Computed values

crystal; space group; functional; formation enthalpy [eV atom⁻¹]
C₁₃H₁₃NO₂; P2₁, #4; r²SCAN+rVV10; -0.14
Al₂MgCa₄Si₃O₁₄; P1, #1; DFT-r2SCAN; -3.26
MoTaB₄; Immm, #71; DFT-r2SCAN; -0.49
BeLi₂SiSe₄; I4̄, #82; DFT-r2SCAN; -1.00
UCeBa₂O₆; I4/m, #87; r²SCAN+U; -3.54
Mo₂Ta₆Hf; C2/m, #12; DFT-r2SCAN; -0.08
C₁₂H₁₀Cl₂N₂O₂; P1̄, #2; r²SCAN+rVV10; -0.14
IrNi₁₄Ge; Amm2, #38; DFT-r2SCAN; -0.02
ZnTi₂N; R3̄m, #166; DFT-r2SCAN; -1.14
PtIrLa₄; C2/m, #12; DFT-r2SCAN; -0.78
Al₂Pt₈Fe; C2/m, #12; DFT-r2SCAN; -0.54
CsH₃Se₂O₈; P2₁/c, #14; DFT-r2SCAN; -0.99
Ca2Rh3ZnAs4; P-4m2; DFT-r2SCAN; -0.74
AgPdY₃; P1̄, #2; DFT-r2SCAN; -0.41
ZnRh₄Ni₅; C2/m, #12; DFT-r2SCAN; -0.03
Ag3(PF6)Cl2; C2/m; DFT-r2SCAN; -1.85